Calculated properties

Fe2CoCuB4 (Imm2), -0.8% uniaxial strain along [100] by MACE-MPA-0 (machine-learned potential) => volume 7.9 Å³ per atom
NiMo3W2 (Pmmm) by PET-OMat-S (machine-learned potential) => volume 15.4 Å³ per atom